First-principles data

barium tin fluoride (BaSnF6) (R-3m, No. 166), ε_[11-20] = +2%, uniaxial; r2SCAN-L; elastic strain energy: 1.004 meV per atom; uniaxial stress (+ tensile, − compressive): 1.409 GPa
Al3InN3As (R3m, No. 160), (0001) in-plane biaxial strain of +1.5%; HSE12s+SOC (remark: doubtful); elastic strain energy: 5.630 meV per atom
copper titanium telluride (Cu4TiTe4) (I-42m, No. 121), ε_[110] = -0.75%, uniaxial; r2SCAN meta-GGA; elastic strain energy: 0.332 meV per atom; uniaxial stress (+ tensile, − compressive): -0.600 GPa
Sc3NiCu2 intermetallic (Cmmm, No. 65), (001) in-plane biaxial strain of -3%; r2SCAN+rVV10 (remark: doubtful); elastic strain energy: 13.79 meV per atom
ordered Ge0.25Si0.75 (Pmma, No. 51), ε_[100] = +1%, uniaxial; DFT (PBEsol); elastic strain energy: 0.961 meV per atom; uniaxial stress (+ tensile, − compressive): 1.494 GPa
BSe (R-3m, No. 166), ε_biax = +2% in the (0001) plane, all other strains zero; r2SCAN+D3(BJ); elastic strain energy: 11.03 meV per atom; average in-plane normal stress (+ tensile, − compressive): 5.297 GPa
arsenopyrite-type IrN2, +1.5% [100] uniaxial strain, lateral dimensions fixed; r2SCAN meta-GGA; elastic strain energy: 4.958 meV per atom; uniaxial stress (+ tensile, − compressive): 11.32 GPa
Sc2AgAsSe2 (I-4m2, No. 119), +3% [100] uniaxial strain, lateral dimensions fixed; DFT (PBEsol); elastic strain energy: 5.467 meV per atom; uniaxial stress (+ tensile, − compressive): 2.159 GPa
TiAu2 intermetallic (I4/mmm, No. 139), ε_[100] = +2.4%, uniaxial; MACE-MPA-0 (machine-learned potential); elastic strain energy: 2.257 meV per atom; uniaxial stress (+ tensile, − compressive): 1.486 GPa
CdZnS2 (R3m), +4.5% shear strain between [0001] and [11-20]; r2SCAN meta-GGA; elastic strain energy: 2.647 meV per atom; τ_shear: 0.843 GPa
kesterite-type SnZnCu2S4, ε_[001] = -4.5%, uniaxial; vdW-DF-cx; elastic strain energy: 5.683 meV per atom; uniaxial stress (+ tensile, − compressive): -1.884 GPa
Rh2Ba2Si3Ge3 (C2, No. 5), ε_[001] = -2.25%, uniaxial; PET-OMAD-S (machine-learned potential); elastic strain energy: 3.524 meV per atom; uniaxial stress (+ tensile, − compressive): -2.584 GPa